{"compound": "Si: the Si(001) surface with 3 Al and 1 O added, structure 8f785a", "method": "PBEsol", "energy from the start [eV]": -0.37}
{"compound": "lanthanum ruthenium silicide LaRu2Si2", "space_group": "#139", "system": "(001) slab", "method": "r2SCAN+rVV10", "surface energy [J/m²]": 1.60}
{"compound": "IF5", "space_group": "I4", "system": "(100) surface, against: CdTe", "method": "r2SCAN+rVV10", "semilocal ionisation energy [eV]": 10.17, "semilocal electron affinity [eV]": 4.72}
{"compound": "rubidium copper arsenide Rb3Cu3As2", "space_group": "#166", "method": "DFT-HSE06", "computed least direct gap [eV]": 2.09}